Simulation summary

According to HISS, SnPtS2Se2 [P-3m1] (+2% biaxial strain in the (0001) plane) has a calculated minimum direct energy gap of 1.694 eV.
At the MACE-MPA-0 (machine-learned potential) level, hexagonal TiGaB [No. 187] (+1% biaxial strain in the (0001) plane) shows a strain energy per atom of 3.541 meV/atom and an average in-plane stress (tensile positive) of 4.478 GPa.